According to r2SCAN+rVV10, the tetragonal P42/nmc phase of ZrO2 with Ca on 3.12% of the cation sublattice, 1.56% of O sites vacant for charge compensation and a further 1.56% vacant without compensation (unstressed, disorder represented by a single Zr31CaO62 quasirandom cell) (remark: not checked against measurements) has a calculated band gap (counting any defect levels) of 1.48 eV.

At the DFT-LDA level, In-doped layered hexagonal GaN (16.7% of cation sites, layers held flat) (unstressed, disorder represented by a single Ga40In8N48 quasirandom cell) (remark: the same calculation in HSE06 missed its lab check) shows a calculated band gap (counting any defect levels) of 1.29 eV.

According to HSE06 on r2SCAN+rVV10 geometries, anatase TiO2 co-doped with 1 Be on Ti and 2 F on O sites per 8 formula units (most favorable arrangement found, P1 symmetry, no external stress) (remark: not checked against measurements) has a calculated band gap of 3.80 eV.

According to r2SCAN+rVV10, wurtzite GaN co-doped with Zn (16.7% of cation sites) and Hf (16.7% of cation sites) (film orientation (0001), +2% biaxial strain, Ga32Zn8Hf8N48 simulation cell, one quasi-random structure) (remark: the same calculation in HSE06 missed its lab check) has a calculated band gap (counting any defect levels) of 1.64 eV.

At the HSE06 on r2SCAN+rVV10 geometries level, polar o-ZrO2 with 6.25% of the cations replaced by La and 1.56% of the O sites left vacant as compensation (film orientation (001), -2% biaxial strain, Zr30La2O63 simulation cell, one quasi-random structure) (remark: not checked against measurements) shows a calculated band gap (counting any defect levels) of 5.00 eV.

According to HSE06 on r2SCAN+rVV10 geometries, the polar o-phase of HfO2 (Pca2₁) (+3% biaxial strain relative to the polar phase's (001) plane, lowest-energy orientation for this phase) (remark: not checked against measurements) has a calculated band gap of 6.06 eV.

At the r2SCAN meta-GGA level, charge-compensated Sc-doped tetragonal HfO2 (P42/nmc) with Sc on 6.25% of cation sites and vacancies on 1.56% of O sites (in-plane lattice fixed to the polar phase's (001) plane at 0% biaxial strain, most stable orientation of this phase, one Hf30Sc2O63 special quasirandom structure) (remark: not checked against measurements; the tetragonal cell is distorted, and is tetragonal only on average) shows a calculated band gap (counting any defect levels) of 4.54 eV.

According to HSE06 on r2SCAN+rVV10 geometries, w-Al0.75Sc0.25N with 6.25% Hf and 2.08% compensating vacancies on the cation sublattice (film orientation (0001), -1% biaxial strain, Al32Sc12Hf3N48 simulation cell, one quasi-random structure) (remark: this method missed its lab check) has a calculated band gap (counting any defect levels) of 3.68 eV.